When Ir1 La4 Sb1 (No. 11) is calculated with r2SCAN, the EFG tensor eigenvalue Vzz for Ir is 19.3 ×10²¹ V/m², the quadrupole asymmetry parameter for iridium is 0.85, the unsigned quadrupole coupling constant (QCC) of Ir is 380 MHz, the position of the highest-frequency peak in the iridium NQR spectrum is 212 MHz and the quadrupole asymmetry parameter for antimony is 0.24.
We ran r2SCAN on Y2Au4CdIn (P4/mmm) and found that its EFG tensor eigenvalue Vzz for Au is 1.60 ×10²¹ V/m², its quadrupole asymmetry parameter for gold is 0.84, its unsigned quadrupole coupling constant (QCC) of Au is 21.1 MHz and its position of the highest-frequency peak in the gold NQR spectrum is 11.7 MHz.
We ran r2SCAN on Hf3Rh2Au3 (P-62m) and found that its EFG tensor eigenvalue Vzz for Au is 31.2 ×10²¹ V/m², its quadrupole asymmetry parameter for gold is 0.21, its unsigned quadrupole coupling constant (QCC) of Au is 412 MHz and its position of the highest-frequency peak in the gold NQR spectrum is 208 MHz.
When Au1 Cl4 Fr1 (No. 15) is calculated with r2SCAN+rVV10, the EFG tensor eigenvalue Vzz for Au is 3.80 ×10²¹ V/m², the quadrupole asymmetry parameter for gold is 0.87, the unsigned quadrupole coupling constant (QCC) of Au is 50.3 MHz and the position of the highest-frequency peak in the gold NQR spectrum is 28.1 MHz.